Simulation summary

HSE06 run on Ti6BP2 [P-62m], point defect H_i⁰, 27-atom cell finished: DOS within ~0.4 eV of EF = 0.263 states/eV per atom
HSE06 run on HfGe4SiN8 [R3m], point defect V_Ge⁰ (6-fold site), 28-atom cell (remark: doubtful: the moment doesn't fit the electron count, so bands are partly filled on this k-mesh) finished: theoretical widest DOS gap near the Fermi level EF = 0.531 eV, theoretical highest occupied to lowest unoccupied eigenvalue gap = 0.000 eV, net μ_spin per cell = 1.75 μB, maximum spin magnetic moment on a single atom = 0.577 μB
LDA run on RhBi4(110) slab [P4/nbm], 6.6 Å film finished: DOS within ~0.2 eV of EF = 0.433 states/eV per atom
HSE06 run on LaAuAsH(11-20) slab [P3m1], 10.8 Å film finished: E_vac − E_VBM = 4.23 eV